According to PBE, TiWC in P3m1 has a density of states within about 0.2 eV of the Fermi level of 0.328 states/eV per atom and a mean Fermi velocity of 2.161 10⁵ m/s.

At the PET-OMAD-S (machine-learned potential) level, TiWAlC in P-6m2 shows a volume of 13.2 Å³/atom.